Calculated properties

Compound & Symmetry & System & Functional & Remark & Result \\
\hline
Li2NbO6Sb & Amm2 & - & PW91 & doubtful: it includes the strain energy of another functional's geometry & heat of formation -1.85 eV per atom \\
AlCu & R-3m & neutral point defect Cu_Al, 32-atom supercell, Al-rich conditions & PBE+D3(BJ) & doubtful: it includes the strain energy of another functional's geometry & formation energy E_f 0.41 eV \\
(110)-oriented Pb2S3Sn surface & I4/mmm & 11.9 Å thin film & HSE06@PBE & - & calculated E_g 1.65 eV \\
MgO6Sn5 & Cm & neutral point defect V_O (site 2 of 3), 36 atoms/cell & r2SCAN+rVV10 & - & calculated max. energy gap near E_F 0.365 eV; calculated gap between the highest occupied and lowest unoccupied levels 0.365 eV \\
HfNbS4 & P-3m1 & Sc substituting for Hf, 1 in 4 & PET-OMAD-S (machine-learned potential) & doubtful: it includes the strain energy of another functional's geometry & substitution energy E_sub 0.26 eV \\
HfTe4V & P2/m & atomically thin sheet, 2 layers thick & rev-vdW-DF2 & - & work function Φ 5.10 eV \\
Al3As3In2P2 & R3m & - & DFT-LDA & - & electron band mass 0.35 m_e \\
GaSbSe2Te & R3m & - & DFT-LDA & - & electronic DOS g(E_F) 0.159 states/eV per atom \\